Simulation summary

Ta4Ir4Al7Pb (C2/m), far pair
functional: DFT-LDA
density of states within about 0.4 eV of the Fermi level: 0.383 states/eV per atom

Hf2TaS4Se2 (P-1), point defect Sb_Se, 1 in 8
functional: BEEF-vdW
remark: doubtful: it includes the strain energy of another functional's geometry
substitution energy: 2.32 eV

Zr2TiNi4Sb4 (I-42m), neutral Ti-on-Ni antisite, 33-atom cell
functional: r²SCAN+rVV10
remark: doubtful
net spin moment of the cell: 0.222 μB
largest spin moment on one atom: 0.541 μB

BiSbGe2O7 (C2)
functional: revTPSS
hole mass (harmonic mean over directions): 1.468 m_e